DFT results

Formula & Symmetry & Case & Functional & Remark & Result \\
\hline
monoclinic BaAsSe$_3$ & P2$_1$/c & N$_{\mathrm{Se}}$ center, crystallographic site 4e, x/a = 0.13, y/b = 0.19, z/c = 0.95 & r²SCAN+rVV10 with HSE06 band edges & - & 0–0 transition energy for electron capture starting from charge state 0 1.54 eV; Franck–Condon shift for electron capture at charge 0 0.64 eV; mean phonon energy of the q → q − 1 electron-capture transition with q = 0 26 meV; lower bound to the Huang-Rhys S factor for electron capture at a centre in charge state 0 24.5; classical electron capture barrier for charge state 0 0.32 eV; photoluminescence peak energy for radiative recombination of a conduction-band electron with the defect in charge state 0 0.90 eV \\
monoclinic ZrO$_2$ & P2$_1$/c & (C$_{\mathrm{O}}$ + F$_{\mathrm{i}}$) complex & r²SCAN & C_O–F_i(+3) can rearrange into a lower defect; C_O–F_i can rearrange into a lower defect; the host may rearrange around C_O(+4); F_i can rearrange into a lower defect & binding energy (C$_{\mathrm{O}}^{+4}$ + F$_{\mathrm{i}}^{-1}$ → (C$_{\mathrm{O}}$–F$_{\mathrm{i}}$)$^{+3}$, energy cost of separating the pair) 2.24 eV \\
baddeleyite-type HfO$_2$ & - & (In$_{\mathrm{Hf}}$ + Cu$_{\mathrm{i}}$) complex & HSE06 & the host may rearrange around In_Hf–Cu_i(-2) & spin magnetic moment in the -2 charge state 0 μB \\
(100) cubic PtNi$_7$ surface & Fm$\bar{3}$m & terminated by 4 Ni over Ni$_3$Pt and, on the other side, terminated by Ni$_3$Pt over 4 Ni & r²SCAN & - & mean surface energy γ 2.43 J/m2; average of the principal surface stresses (mean of both faces, tension positive) 2.0 N/m \\
rhombohedral VCu$_3$Te$_3$S & R3m & Mg$_{\mathrm{Cu}}$ center, in the growth environment that most promotes this defect & r²SCAN with HSE06 band edges & further charges may be stable & formation energy for E$_F$ in the middle of the band gap 1.59 eV \\
(011) orthorhombic RuTa$_{11}$ surface & Immm & terminated by half a layer of Ru over Ta & r²SCAN & - & specific surface energy 3.0 J/m2 \\
orthorhombic HfEr$_2$S$_5$ & Pnma & V$_{\mathrm{Hf}}$ center & r²SCAN with HSE06 band edges & further charges may be stable & zero-phonon line (ZPL) for hole capture at q = -4 1.31 eV; d$_{FC}$ (hole capture, initial charge state -4) 0.23 eV; average vibrational quantum for hole capture by a center of charge -4 22 meV; lower bound to the Huang-Rhys S factor for hole capture at a centre in charge state -4 10.5; classical hole capture barrier (q = -4) 1.24 eV; PL band maximum ħω_max for radiative capture of a VBM hole in charge state -4 1.07 eV \\
(20$\bar{1}$) monoclinic ZrCu$_2$Te$_2$S surface & C2/m & terminated by TeS over Zr, from the bulk band edges & r²SCAN & - & valence band maximum below the vacuum level 4.5 eV \\